Within PBEsol, Cs₂Pb₂STe₂ (C2/m) (remark: doubtful) is found to have a mean clamped-ion dielectric constant of 6.978 and a directionally averaged long-wavelength refractive index of 2.642.
Within r2SCAN+D3(BJ), BrClHNa (Cm) (+1.5% biaxial strain in the (100) plane) (remark: without LO-TO splitting) is found to have a maximum zone-center phonon frequency (no LO-TO splitting) of 1182 cm-1.
SrZn2Bi2 (P-3m1) was studied in HSE06, where its heat of formation equals -0.43 eV/atom.
K₂O₄PbZn (P2/m) (on the lattice of K2CdPbO4) was studied in GW (G₀W₀@r2SCAN), where its computed smallest direct gap equals 2.229 eV.